Calculated properties

Task: estimate the hybrid DFT (HSE06) result for Hf4NiPd7Sn4 (space group P-43m, no. 215) (remark: doubtful: the cell and its end members may not have kept one structure).
Answer: energy of mixing from HfPd2Sn and HfNi2Sn in the Fm-3m structure 8.770 meV/atom